Simulation summary

rhombohedral SbFeSe$_3$ [No. 146], +1.6% uniaxial strain along [11-20], other dimensions held; SevenNet-0 (machine-learned potential); elastic strain energy: 1.113 meV per atom; uniaxial stress (+ tensile, − compressive): 1.007 GPa
tetragonal PbSrTi$_2$O$_6$ [No. 123]; DFT (PBE); mean atomic volume: 12.4 Å³ per atom